α-cristobalite SiO2(101) slab bearing 4.9 single silanols (≡Si-OH) per square nanometer of surface, band of the bend of CH bonded to two C and O (2 modes per cell) at the reacting site after the step O-HfCl3* + iPrOH → O-HfCl2(OiPr)* + HCl (earlier: HfCl4 binds at O-H and loses Cl as HCl), A_cell = 1.6 nm²
functional: r2SCAN+rVV10
remark: not checked against measurements; the product may have lower forms
infrared intensity (per cell, field normal to the surface): 0.7 km/mol